First-principles data

[PBEsol] polar Pca2₁ HfO2 with cation-site La and anion-site H fractions of 3.12% and 1.56% respectively, stress-free, one quasi-random Hf31LaO63H cell, lowest unconstrained path found for polarization reversal in 32 formula units (remark: not checked against measurements): energy barrier to polarisation reversal, ΔE_b = 59.1 meV per formula unit
[r2SCAN] Ca-Hf co-doped wurtzite AlN with 8.33% Ca and 8.33% Hf on the cation sites, (0001) film at +2% biaxial strain, one quasi-random Al40Ca4Hf4N48 cell, lowest unconstrained path found for polarization reversal in 48 formula units (remark: not checked against measurements): energy barrier to polarisation reversal, ΔE_b = 61.1 meV per formula unit
[LDA] polar o-Hf0.25Zr0.75O2 with 6.25% of the cations replaced by Mg and 3.12% of the O sites left vacant as compensation, stress-free, one quasi-random Zr23Hf7Mg2O62 cell, lowest unconstrained path found for polarization reversal in 32 formula units (remark: not checked against measurements): energy barrier to polarisation reversal, ΔE_b = 13.8 meV per formula unit
[r2SCAN] Ca-Hf co-doped wurtzite Al0.75Sc0.25N with 8.33% Ca and 8.33% Hf on the cation sites, stress-free, one quasi-random Al28Sc12Hf4Ca4N48 cell, uniform polarization reversal through the layered hexagonal structure (remark: not checked against measurements): energy barrier to polarisation reversal, ΔE_b = 89.7 meV per formula unit, energy difference between the reversed and initial states at fixed dopant positions = 10.0 meV per formula unit, switched charge density along c divided by two (P_s) = 102.9 μC/cm²
[r2SCAN] polar orthorhombic (Pca21) ZrO2 with Y on 6.25% of the cation sites and Mo on 3.12% of the cation sites, stress-free, one quasi-random Zr29Y2MoO64 cell, lowest unconstrained path found for polarization reversal in 32 formula units (remark: not checked against measurements): energy barrier to polarisation reversal, ΔE_b = 18.4 meV per formula unit
[LDA] polar o-phase (Pca21) HfO2 containing uncompensated O vacancies at a site concentration of 3.12%, (111) film at 0% biaxial strain, Hf32O62 cell, uniform polarization reversal with oxygen crossing the cation planes, through Pbcm (remark: not checked against measurements): energy barrier to polarisation reversal, ΔE_b = 147.4 meV per formula unit, energy difference between the reversed and initial states at fixed dopant positions = 0.0 meV per formula unit, switched charge density along c divided by two (P_s) = 65.9 μC/cm²
[r²SCAN+rVV10] polar orthorhombic (Pca21) Hf0.5Zr0.5O2 with Sn on 6.25% of the cation sites, (111) film at -2% biaxial strain, one quasi-random Hf15Zr15Sn2O64 cell, uniform polarization reversal through the tetragonal structure (remark: not checked against measurements): energy barrier to polarisation reversal, ΔE_b = 48.0 meV per formula unit, energy difference between the reversed and initial states at fixed dopant positions = -1.5 meV per formula unit, switched charge density along c divided by two (P_s) = 56.9 μC/cm², spontaneous polarisation normal to the film surface, P_s,⊥ = 34.0 μC/cm²
[r²SCAN+rVV10] polar o-Hf0.5Zr0.5O2 with 12.5% of the cations replaced by Ce, (111) film at -2% biaxial strain, one quasi-random Hf14Zr14Ce4O64 cell, uniform polarization reversal with the polar and spacer layers swapping roles (remark: not checked against measurements): energy barrier to polarisation reversal, ΔE_b = 24.9 meV per formula unit, energy difference between the reversed and initial states at fixed dopant positions = 5.6 meV per formula unit, switched charge density along c divided by two (P_s) = 49.5 μC/cm², spontaneous polarisation normal to the film surface, P_s,⊥ = 29.5 μC/cm²